With LDA, we obtain for Mg-doped ZnO in the planar-constrained layered hexagonal phase (25% cation substitution, dopants sequentially filling neighboring (0001) planes) (relaxed lattice, Zn36Mg12O48 simulation cell) (remark: not checked against measurements) an energy above the wurtzite phase of 65.5 meV per formula unit.

Calculations on NaCl-type AlN with Lu substituting 41.7% of the cations (zero stress, one Al28Lu20N48 special quasirandom structure (SQS)) with HSE06 on r2SCAN+rVV10 geometries (remark: the same calculation in r2SCAN+rVV10 missed its lab check) yield an energy above the wurtzite phase of 217.1 meV per formula unit.

With PBEsol, we obtain for rock salt Al0.75Sc0.25N with Ga on 50% of the cation sites (stress-free, one quasi-random Ga24Sc12Al12N48 cell) (remark: the same calculation in r2SCAN+rVV10 missed its lab check) an energy above the wurtzite phase of 336.4 meV per formula unit.

Calculations on B3-type AlN:Zr with cation-site occupancies of 6.25% Zr and 2.08% compensating vacancies (zero stress, one Al44Zr3N48 special quasirandom structure (SQS)) with PBEsol (remark: not checked against measurements) yield an energy above the wurtzite phase of 58.1 meV per formula unit.

Calculations on layered hexagonal Al0.75Sc0.25N doped with 25 cat% Ga, held flat (zero stress, one Al24Sc12Ga12N48 special quasirandom structure (SQS)) with LDA (remark: not checked against measurements) yield an energy above the wurtzite phase of 148.8 meV per formula unit.

Calculations on rock salt GaN with Be on 6.25% of the cation sites and compensating vacancies on 2.08% of the N sites (stress-free, one quasi-random Ga45Be3N47 cell) with PBEsol (remark: the same calculation in r2SCAN+rVV10 missed its lab check) yield an energy above the wurtzite phase of 787.5 meV per formula unit.

Calculations on Ca/Ta co-doped zinc-blende GaN (8.33% Ca and 4.17% Ta, as fractions of cation sites) (zero stress, one Ga42Ca4Ta2N48 special quasirandom structure (SQS)) with PBEsol (remark: not checked against measurements) yield an energy above the wurtzite phase of 61.2 meV per formula unit.

With LDA, we obtain for rock salt-type AlN:Zn,Si (8.33% Zn, 8.33% Si, relative to all cations) (zero stress, one Al40Zn4Si4N48 special quasirandom structure (SQS)) (remark: the same calculation in r2SCAN+rVV10 missed its lab check) an energy above the wurtzite phase of 275.4 meV per formula unit.

Calculations on NaCl-type GaN with Ti on 12.5% of cation sites, compensated by 4.17% cation-site vacancies (zero stress, one Ga40Ti6N48 special quasirandom structure (SQS)) with r2SCAN (remark: the same calculation in r2SCAN+rVV10 missed its lab check) yield an energy above the wurtzite phase of 682.0 meV per formula unit.

With LDA, we obtain for Al0.67Sc0.33N in the zinc blende structure with beryllium occupying 12.5% of the cation sites and compensating vacancies at 4.17% of the nitrogen sites (zero stress, one Al26Sc16Be6N46 special quasirandom structure (SQS)) (remark: not checked against measurements) an energy above the wurtzite phase of 99.7 meV per formula unit.

Calculations on sphalerite-structure ZnO:Mg (41.7 at.% of cations) (zero stress, one Zn28Mg20O48 special quasirandom structure (SQS)) with r2SCAN (remark: not checked against measurements) yield an energy above the wurtzite phase of 32.1 meV per formula unit.

Calculations on Be/Hf co-doped zinc-blende AlN (4.17% Be and 4.17% Hf, as fractions of cation sites) (zero stress, one Al44Be2Hf2N48 special quasirandom structure (SQS)) with PBEsol (remark: not checked against measurements) yield an energy above the wurtzite phase of 57.6 meV per formula unit.

Calculations on NaCl-type GaN with In substituting 8.33% of the cations (zero stress, one Ga44In4N48 special quasirandom structure (SQS)) with r2SCAN+rVV10 (remark: this method missed its lab check) yield an energy above the wurtzite phase of 857.2 meV per formula unit.

Calculations on GaN, layered hexagonal, buckling suppressed by constraint, cation-site dopants Zn (16.7%) and Ta (8.33%) (zero stress, one Ga36Zn8Ta4N48 special quasirandom structure (SQS)) with PBEsol (remark: not checked against measurements) yield an energy above the wurtzite phase of 352.1 meV per formula unit.

Calculations on rock salt GaN with Mg on 8.33% of the cation sites and Ti on 8.33% of the cation sites (stress-free, one quasi-random Ga40Mg4Ti4N48 cell) with r2SCAN (remark: the same calculation in r2SCAN+rVV10 missed its lab check) yield an energy above the wurtzite phase of 697.5 meV per formula unit.

Calculations on zinc-blende AlN co-doped with 4.17% Hf on the cation sublattice and 4.17% C on the anion sublattice (zero stress, one Al46Hf2C2N46 special quasirandom structure (SQS)) with LDA (remark: not checked against measurements) yield an energy above the wurtzite phase of 54.6 meV per formula unit.

Calculations on zinc-blende GaN co-doped with 4.17% Be on the cation sublattice and 4.17% O on the anion sublattice (zero stress, one Ga46Be2N46O2 special quasirandom structure (SQS)) with r2SCAN+rVV10 (remark: not checked against measurements) yield an energy above the wurtzite phase of 14.0 meV per formula unit.

With r2SCAN+rVV10, we obtain for layered hexagonal Al0.67Sc0.33N doped with 4.17 cat% B, held flat (zero stress, one Al30Sc16B2N48 special quasirandom structure (SQS)) (remark: not checked against measurements) an energy above the wurtzite phase of 111.5 meV per formula unit.

Calculations on NaCl-type GaN with Lu substituting 16.7% of the cations (zero stress, one Ga40Lu8N48 special quasirandom structure (SQS)) with r2SCAN+rVV10 (remark: this method missed its lab check) yield an energy above the wurtzite phase of 633.8 meV per formula unit.

Calculations on layered hexagonal GaN doped with 41.7 cat% Gd, held flat (zero stress, one Ga28Gd20N48 special quasirandom structure (SQS)) with LDA (remark: not checked against measurements) yield an energy above the wurtzite phase of 193.6 meV per formula unit.

Calculations on NaCl-type Al0.75Sc0.25N with B substituting 8.33% of the cations (zero stress, one Al32Sc12B4N48 special quasirandom structure (SQS)) with r2SCAN (remark: the same calculation in r2SCAN+rVV10 missed its lab check) yield an energy above the wurtzite phase of 215.9 meV per formula unit.

With r2SCAN+rVV10, we obtain for sphalerite-structure AlN:In (25 at.% of cations) (zero stress, one Al36In12N48 special quasirandom structure (SQS)) (remark: not checked against measurements) an energy above the wurtzite phase of 34.5 meV per formula unit.

Calculations on layered hexagonal Al0.67Sc0.33N (layers constrained to be planar) co-doped with 4.17% Ca on the cation sublattice and 4.17% O on the anion sublattice (zero stress, one Al30Sc16Ca2N46O2 special quasirandom structure (SQS)) with PBEsol (remark: not checked against measurements) yield an energy above the wurtzite phase of 54.4 meV per formula unit.

Calculations on NaCl-type ZnO with Cd substituting 33.3% of the cations (zero stress, one Zn32Cd16O48 special quasirandom structure (SQS)) with r2SCAN+rVV10 (remark: this method missed its lab check) yield an energy above the wurtzite phase of 85.9 meV per formula unit.

With PBEsol, we obtain for layered hexagonal (held flat) Al0.67Sc0.33N with O on 12.5% of anion sites and compensating vacancies on 4.17% of cation sites (zero stress, one Al30Sc16N42O6 special quasirandom structure (SQS)) (remark: not checked against measurements) an energy above the wurtzite phase of 50.8 meV per formula unit.

Calculations on rock salt-type GaN:Zn,Ta (8.33% Zn, 4.17% Ta, relative to all cations) (zero stress, one Ga42Zn4Ta2N48 special quasirandom structure (SQS)) with LDA (remark: the same calculation in r2SCAN+rVV10 missed its lab check) yield an energy above the wurtzite phase of 777.1 meV per formula unit.

With r2SCAN, we obtain for zinc blende GaN with Mg on 2.08% of the cation sites and O on 2.08% of the anion sites (stress-free, one quasi-random Ga47MgN47O cell) (remark: not checked against measurements) an energy above the wurtzite phase of 15.7 meV per formula unit.

Calculations on layered hexagonal ZnO doped with 50 cat% Ca, held flat (zero stress, one Zn24Ca24O48 special quasirandom structure (SQS)) with r2SCAN (remark: not checked against measurements) yield an energy above the wurtzite phase of 27.2 meV per formula unit.

With r2SCAN, we obtain for GaN, layered hexagonal, buckling suppressed by constraint, cation-site dopants Ca (12.5%) and Si (12.5%) (zero stress, one Ga36Ca6Si6N48 special quasirandom structure (SQS)) (remark: not checked against measurements) an energy above the wurtzite phase of 422.1 meV per formula unit.

Calculations on layered hexagonal AlN doped with 25 cat% Yb, held flat (zero stress, one Al36Yb12N48 special quasirandom structure (SQS)) with r2SCAN+rVV10 (remark: not checked against measurements) yield an energy above the wurtzite phase of 203.9 meV per formula unit.

With r2SCAN, we obtain for B/Lu co-doped zinc-blende AlN (8.33% B and 8.33% Lu, as fractions of cation sites) (zero stress, one Al40B4Lu4N48 special quasirandom structure (SQS)) (remark: not checked against measurements) an energy above the wurtzite phase of 49.4 meV per formula unit.

With LDA, we obtain for GaN, layered hexagonal, buckling suppressed by constraint, cation-site dopants Ca (8.33%) and Hf (8.33%) (zero stress, one Ga40Ca4Hf4N48 special quasirandom structure (SQS)) (remark: not checked against measurements) an energy above the wurtzite phase of 327.0 meV per formula unit.